Crystal & Space group & System & Method & Remark & Result \\
\hline
Mo3TlN & Pm-3m & - & r2SCAN & - & electronic density of states near the Fermi level (within about 0.2 eV) 0.577 states/eV per atom; modulus of rigidity (Hill average) 123.5 GPa; isotropic Young's modulus in the Voigt–Reuss–Hill (VRH) scheme 317.2 GPa; elastic stiffness constant C$_{11}$ 467.6 GPa; elastic stiffness constant C$_{12}$ 133.1 GPa; elastic stiffness constant C$_{44}$ 100.7 GPa \\
Cs3PdF5 & P4/mbm & - & HSE06@PBE & - & computed electronic band gap 4.49 eV \\
BaNa$_2$NBr & P4/mmm & cell parameters taken from Na$_2$BaNI & PW91+SOC & - & electronic density of states near the Fermi level (within about 0.2 eV) 0.347 states/eV per atom \\
V$_2$InLaO$_8$ & I$\bar{4}$m2 & cell parameters taken from LaYV$_2$O$_8$ & r2SCAN & doubtful & orientationally averaged effective hole mass (harmonic average) 4.029 m0 \\